[DFT-r2SCAN] orthorhombic HfTa5N10 [Amm2]: net magnetic moment μ = 0.00 μB/atom
[DFT-r2SCAN] rock-salt LaAs [Fm-3m]: net magnetic moment μ = 0.00 μB/atom
[DFT-r2SCAN] tetragonal Pd4Cu5 [I4/mmm]: net magnetic moment μ = 0.00 μB/atom
[DFT-r2SCAN] Ir6Pt2B8I [C2/m]: net magnetic moment μ = 0.00 μB/atom
[r2SCAN+rVV10] rhombohedral Sr5Pt2CuAgSb4Cl2 [R3m]: net magnetic moment μ = 0.00 μB/atom
[DFT-r2SCAN] Sc2HfN [P3m1] (remark: the magnetic order is undecided): net magnetic moment μ = 0.11 μB/atom
[DFT-r2SCAN] Sr3Cd3Si4O14 [P1]: net magnetic moment μ = 0.00 μB/atom
[r2SCAN+rVV10] monoclinic Ga2Si5O13 [C2/c]: net magnetic moment μ = 0.00 μB/atom
[DFT-r2SCAN] NaAlSe2 [Pna21]: net magnetic moment μ = 0.00 μB/atom
[DFT-r2SCAN] Mg2Zr5N8 [F222]: net magnetic moment μ = 0.00 μB/atom
[DFT-r2SCAN] triclinic Na3LiWO5 [P-1]: net magnetic moment μ = 0.00 μB/atom
[DFT-r2SCAN] tetragonal BaScO2 [P4/nmm] (remark: the magnetic order is undecided): net magnetic moment μ = 0.21 μB/atom
[r2SCAN+rVV10] hexagonal Cs2Sn2S3 [P63/mmc]: net magnetic moment μ = 0.00 μB/atom
[DFT-PBEsol] orthorhombic Zr2Si3 [Pmmn]: net magnetic moment μ = 0.00 μB/atom
[DFT-r2SCAN] monoclinic SrSi [P21/c]: net magnetic moment μ = 0.00 μB/atom
[DFT-r2SCAN] monoclinic TaPd2 [C2/m]: net magnetic moment μ = 0.00 μB/atom
[DFT-r2SCAN] monoclinic KNaAc2N4H4 [Cm]: net magnetic moment μ = 0.00 μB/atom
[DFT-r2SCAN] monoclinic CuSi4P3 [Cm]: net magnetic moment μ = 0.00 μB/atom
[r2SCAN+rVV10] Cs3Mo5RuSb3Se3 [Amm2]: net magnetic moment μ = 0.00 μB/atom
[r2SCAN+rVV10] rhombohedral Cs2Ba2SrO4 [R3m]: net magnetic moment μ = 0.00 μB/atom
[DFT-r2SCAN] trigonal Y2Zr6P9 [P-31m]: net magnetic moment μ = 0.00 μB/atom
[r2SCAN+U] monoclinic MnV2O6 (remark: the magnetic order is undecided): net magnetic moment μ = 0.56 μB/atom
[DFT-r2SCAN] orthorhombic Ba3H5I [Cmcm]: net magnetic moment μ = 0.00 μB/atom
[DFT-r2SCAN] orthorhombic BeAl2SiO6 [Pna21]: net magnetic moment μ = 0.00 μB/atom
[DFT-HSE06] cubic HfTe3O8 [Ia-3]: net magnetic moment μ = 0.00 μB/atom
[DFT-r2SCAN] cubic SrPtSi [P213]: net magnetic moment μ = 0.00 μB/atom
[DFT-r2SCAN] Ti2CN [P4/nmm]: net magnetic moment μ = 0.00 μB/atom
[r2SCAN+rVV10] tetragonal Mg2Cd3SiO4(PO4)2 [I41/acd]: net magnetic moment μ = 0.00 μB/atom
[DFT-r2SCAN] tetragonal Zr6RuSb2 [I4/mmm]: net magnetic moment μ = 0.00 μB/atom
[HSEsol] triclinic Mg16Sn8Ge8AsN31 [P1]: net magnetic moment μ = 0.00 μB/atom
[HSE06+D3] Th2SiTe2 [R-3m]: net magnetic moment μ = 0.00 μB/atom
[DFT-r2SCAN] tetragonal TiAu [P4/nmm] (remark: the magnetic order is undecided): net magnetic moment μ = 0.01 μB/atom